* AgCl5 (space group R3m): DFT (PBE) magnetic moment per atom 0.0 Bohr magnetons per atom
* TmZrPd4Sn2 (space group R-3m): DFT (PBE) (remark: 4f moments left out) magnetic moment per atom 0.0 Bohr magnetons per atom
* LaAuSb (space group P63mc): r2SCAN meta-GGA magnetic moment per atom 0.0 Bohr magnetons per atom
* Co3Fe4AlO12 (space group R3c): r2SCAN+U magnetic moment per atom 0.0 Bohr magnetons per atom
* AgPS3 (space group C2/m): HSEsol magnetic moment per atom 0.0 Bohr magnetons per atom
* Li2V2O5(SO4) (space group Cc): r2SCAN+U magnetic moment per atom 0.0 Bohr magnetons per atom
* K2W3O10 (space group I4/mmm): r2SCAN meta-GGA magnetic moment per atom 0.0 Bohr magnetons per atom
* LiMnO2 (space group P21): r2SCAN+U+rVV10 magnetic moment per atom 0.0 Bohr magnetons per atom
* Sm2Co9Ga8 (space group R-3m): r2SCAN meta-GGA (remark: 4f moments left out) magnetic moment per atom 0.0 Bohr magnetons per atom
* Ac2CoCrO6 (space group R-3): r2SCAN+U magnetic moment per atom 0.3 Bohr magnetons per atom
* Pb2MnReO6 (space group I4mm): r2SCAN+U magnetic moment per atom 0.0 Bohr magnetons per atom
* Li2LaPd2 (space group I4/mmm): r2SCAN+rVV10 magnetic moment per atom 0.0 Bohr magnetons per atom